- hexagonal RhSn in P-62m: r2SCAN r2SCAN resistivity of a square wire of width 8 nm at 300 K 4.9 μΩ·cm